DFT results

a-SiO2 with a surface OH coverage of 4.1 per nm², reaction [C3H8Si]H* + RuO4 → [C3H8Si]ORuO2(OH)* at a full inhibitor layer of (dimethylamino)trimethylsilane (bound by SiMe3(NMe2) + H* → SiC3H9* + C2H7N; 2.8 per nm²), 1.45 nm² surface unit cell
functional: rev-vdW-DF2//r2SCAN+rVV10
remark: not checked against measurements; an unconfirmed saddle; one patch of a glass that a learned potential made; the slab has a lower form
transition-state level, with the zero of energy at the separated reactants: 0.87 eV
activation energy E_a referenced to the adsorbed state: 1.06 eV